First-principles data

Si(nPr)Cl3 adsorbed on hydroxylated monoclinic HfO2(-111), with 2.3 terminal OH and 2.3 bridging OH per nm², adsorbed without dissociation, 0.76/nm² by r²SCAN+rVV10 (remark: at best metastable, as a reacted form is lower in r2SCAN+rVV10) -> deformation energy of the surface 1.36 eV, deformation energy of the adsorbate 2.88 eV, interaction energy of the deformed adsorbate and surface -5.66 eV, nonlocal dispersion term of the adsorption energy -0.55 eV
SiH2(NEt2)2 adsorbed on β-Si3N4(0001) with 6.0 OH and 6.0 NH per nm², coverage 0.67 per nm², intact by r²SCAN+rVV10 (remark: the surface is metastable, as it has a lower form) -> deformation energy of the surface 0.30 eV, deformation energy of the adsorbate 0.19 eV, interaction energy of the deformed adsorbate and surface -1.37 eV, nonlocal dispersion term of the adsorption energy -0.53 eV